First-principles data

ThCl2F2 (Cmcm) / r2SCAN+rVV10 / total magnetic moment per atom: 0.00 μB/atom
CrMoF6 (P21/c) / r²SCAN / total magnetic moment per atom: 0.00 μB/atom
EuRh3B (Pm-3m) / PBE / total magnetic moment per atom: 1.19 μB/atom
KNi2S3 (R-3m) / PBE / total magnetic moment per atom: 0.00 μB/atom
lead zinc tungstate (Pmn21) / r²SCAN / total magnetic moment per atom: 0.00 μB/atom
Ti2O (Pbcn) / r²SCAN / total magnetic moment per atom: 0.00 μB/atom
Si3Br7 (R-3) / r2SCAN+rVV10 / total magnetic moment per atom: 0.00 μB/atom
alpha-lanthanum sulfide / r2SCAN+rVV10 / total magnetic moment per atom: 0.00 μB/atom